{"formula": "Ir self-diffusion along the coincidence interface of Ir(111) with Ta-terminated WC-type TaN(0001)", "case": "matched at 16:13 surface cells, rotated by 13.9°, TaN strained by 2.7% and 2.7%", "xc": "DFT (PBEsol)", "remark": "the same calculation in r2SCAN missed its lab check; an idealized interface", "iridium vacancy formation energy [eV]": 1.25, "Ir self-interstitial atom formation energy [eV]": 4.17}